First-principles data

| crystal | system | theory | remark | ¹⁷O C_Q [MHz] |
|---|---|---|---|---|
| amorphous In-Ga-O with In:Ga = 1:1 | O atom (bonded to 2 In and 1 Ga at 1.82 to 2.23 Å), melt-quench model no. 7, without defects | LAK on r2SCAN geometries | such values missed their lab check; a learned potential made the glass; the sign means little, as η is near 1 | -4.94 |
| amorphous In-Ga oxide (In:Ga = 1:5) | O atom (bonded to 1 In and 2 Ga; 2.92 Å from the defect) at an O vacancy holding one H (charge +1; as H on metal; the missing O was bonded to 3 Ga; nearest metals Ga at 1.8 Å, Ga at 2.0 Å, Ga at 2.1 Å, Ga at 3.1 Å and Ga at 3.6 Å) | HSE06 on r2SCAN geometries | such values missed their lab check; a learned potential made the glass | 5.28 |
| amorphous In-Ga-Zn oxide (In:Ga:Zn = 2:1:3) | O atom (bonded to 2 In and 2 Zn; 3.13 Å from the defect) at interstitial H (charge +1; as a hydroxyl; nearest metals In at 2.5 Å, In at 2.6 Å, Ga at 2.6 Å, Zn at 2.7 Å and In at 2.7 Å) | HSE06 on r2SCAN geometries | such values missed their lab check; a learned potential made the glass | 3.27 |
| amorphous In-Ga-Zn-O (In:Ga:Zn = 1:4:1) | O atom (bonded to 1 In and 3 Ga; 3.19 Å from the defect) at interstitial H (charge +1; as a hydroxyl; nearest metals Ga at 2.4 Å, In at 2.8 Å, Ga at 2.8 Å, Ga at 3.0 Å and In at 3.1 Å) | HSE06 on r2SCAN geometries | such values missed their lab check; a learned potential made the glass | 2.65 |